[r2SCAN+rVV10] tetragonal lithium cyanamide (101)/cubic gallium arsenide (110) stack: interfacial work of separation = 0.325 J/m^2, shortest film–substrate distance = 2.03 angstrom, potential step due to the interface dipole = -1.36 eV
[r2SCAN+rVV10 with HSE06 band edges] monolayer BiOI on Rh(100) (remark: this method failed a lab check: a barrier's change between two contacts, against spectra): electron injection barrier = -0.376 eV, hole injection barrier = 2.43 eV
[r2SCAN+rVV10] chalcopyrite magnesium germanium arsenide (001)/trigonal barium zincate (01-12) stack: interfacial work of separation = 1.22 J/m^2, shortest film–substrate distance = 1.87 angstrom, potential step due to the interface dipole = 0.103 eV
[r2SCAN+rVV10] hexagonal tungsten diselenide (0001)/cubic argon(111) stack: interfacial work of separation = 0.148 J/m^2, shortest film–substrate distance = 3.85 angstrom, potential step due to the interface dipole = 0.0720 eV
[r2SCAN+rVV10] hexagonal Ba4Ta2O9(0001)/zircon-type yttrium orthovanadate (110) stack: interfacial work of separation = 1.20 J/m^2, shortest film–substrate distance = 2.21 angstrom, potential step due to the interface dipole = -3.57 eV
[r2SCAN+rVV10] P4/mmm TiAl(101) on Pmn21 WTe2(001): interfacial work of separation = 0.967 J/m^2, shortest film–substrate distance = 2.68 angstrom, contact potential difference = -0.279 eV
[r2SCAN+rVV10] monolayer ZrS2 on As(0001): W_ad (unrelaxed) = 0.387 J/m^2, monolayer–substrate separation = 2.80 angstrom, WF of the contact = 4.29 eV, vacuum level (VL) shift due to the added sheet = 1.00 eV
[r2SCAN+rVV10] cubic gallium phosphide (100)/scheelite-type calcium tungstate (001) stack: interfacial work of separation = 0.870 J/m^2, shortest film–substrate distance = 2.03 angstrom, potential step due to the interface dipole = 0.807 eV
[DFT (r2SCAN)] Ti3O4 in No. 139, partner: Cu(001), face: (0 0 1): work of adhesion W_ad on Cu(001) (r2SCAN) = 1.00 J/m^2
[r2SCAN+rVV10] Fm-3m Au(110) on R3m BaTiO3(11-20): shortest film–substrate distance = 2.17 angstrom, potential step due to the interface dipole = 0.930 eV
[r2SCAN+rVV10] hexagonal tantalum disulfide (0001)/tetragonal NiSi3P4(101) stack: shortest film–substrate distance = 2.19 angstrom, potential step due to the interface dipole = 1.03 eV
[HSE06 with r2SCAN's spin-orbit shift] Cu2WS4 on In2Se3-tet: computed bandgap of In2Se3-tet = 1.50 eV, computed bandgap of Cu2WS4 = 2.48 eV
[r2SCAN+rVV10] post-perovskite CaPtO3(011)/tetragonal copper gallium sulfide (110) stack, fit 2: interfacial work of separation = 1.24 J/m^2, shortest film–substrate distance = 1.94 angstrom, potential step due to the interface dipole = 0.647 eV
[r2SCAN+rVV10] cubic gallium nitride (110)/orthorhombic strontium hafnate (001) stack: interfacial work of separation = 2.47 J/m^2, shortest film–substrate distance = 1.85 angstrom, potential step due to the interface dipole = 0.974 eV
[r2SCAN+rVV10] bilayer with molybdenum diselenide on top of hafnium nitride bromide: interface binding energy = 15.3 meV/Å^2, interlayer distance d = 3.57 angstrom, interface dipole barrier = 0.0771 eV
[DFT (r2SCAN)] Mg3Se2S in Cc, (101) surface: surface energy γ = 0.6 J/m^2
[DFT (r2SCAN)] Hf3C2S in P63/mmc: B_0 = 199 GPa
[a dielectric-dependent hybrid + SOC] K0.5Na0.5Ta0.5Nb0.5O3/La0.5Bi0.5Ga0.25Sc0.75O3 on SrTiO3(001) (remark: this method failed a lab check: barrier for electrons): CBO (La0.5Bi0.5Ga0.25Sc0.75O3 − K0.5Na0.5Ta0.5Nb0.5O3) = 1.27 eV
[r2SCAN+rVV10] fcc copper(110)/monoclinic vanadium pentoxide (001) stack: shortest film–substrate distance = 1.85 angstrom, potential step due to the interface dipole = -2.71 eV
[r2SCAN+rVV10 with HSE06 band edges] hexagonal cobalt(0001)/cubic aluminum phosphide (111)B interface, fit 2 (remark: this method failed a lab check: a barrier's change between two metals on one substrate): electron injection barrier = 0.899 eV, hole injection barrier = 1.37 eV
[DFT (r2SCAN)] Y5ZrN6 in C2/m: formation energy = -2.0 eV/atom
[r2SCAN+rVV10] P21 HfZrO4(10-2) [ferroelectric hafnia (210)] on P21/c Mg3P2O8(011): interfacial work of separation = 1.16 J/m^2, shortest film–substrate distance = 1.88 angstrom, potential step due to the interface dipole = 0.0977 eV
[r2SCAN+rVV10 with HSE06 band edges] hexagonal zirconium(0001)/mullite-type Bi2Al4O9(100) interface (remark: this method failed a lab check: a barrier's change between two metals on one substrate): electron injection barrier = 0.0271 eV, hole injection barrier = 3.83 eV
[r2SCAN+rVV10] orthorhombic CaAg(001)/trigonal silicon nitride (10-10) stack: shortest film–substrate distance = 2.31 angstrom, potential step due to the interface dipole = -2.19 eV
[r2SCAN+rVV10 with HSE06 band edges] cubic titanium nitride (100)/cubic indium arsenide (100) interface (remark: this method failed a lab check: a barrier's change between two metals on one substrate): electron injection barrier = -0.418 eV, hole injection barrier = 0.709 eV
[r2SCAN+rVV10] orthorhombic copper diselenide (010)/tetragonal tantalum dioxide (100) stack: interfacial work of separation = 1.34 J/m^2, shortest film–substrate distance = 2.35 angstrom, contact potential difference = 0.456 eV
[r2SCAN+rVV10 with HSE06 band edges] R-3m Ba3V2O8(01-12) on Pmc21 AlInN2(100) [wurtzite (11-20)]: VBO (Ba3V2O8 − AlInN2) = -2.28 eV, CBO (Ba3V2O8 − AlInN2) = 0.551 eV
[r2SCAN+rVV10 with HSE06 band edges] cubic calcium(100)/tetragonal barium orthostannate (001) interface (remark: this method failed a lab check: a barrier's change between two metals on one substrate): electron injection barrier = 0.102 eV, hole injection barrier = 4.32 eV
[r2SCAN+rVV10] orthorhombic K2PtS2(001)/tetragonal tin dioxide (100) stack: interfacial work of separation = 0.690 J/m^2, shortest film–substrate distance = 2.60 angstrom, potential step due to the interface dipole = -3.64 eV
[r2SCAN+rVV10] Aea2 Si2CN4(100) on I-42m Cu2HgSiTe4(110): interfacial work of separation = 0.443 J/m^2, shortest film–substrate distance = 1.91 angstrom, potential step due to the interface dipole = 0.189 eV
[r2SCAN+rVV10] hexagonal carbon(0001)/orthorhombic iron monoboride (110) stack: interfacial work of separation = 0.452 J/m^2, shortest film–substrate distance = 3.02 angstrom, contact potential difference = -0.698 eV
[HSE06 with r2SCAN's spin-orbit shift] bilayer with mercuric iodide on top of platinum diselenide: computed bandgap of PtSe2 = 1.74 eV, computed bandgap of HgI2 = 2.56 eV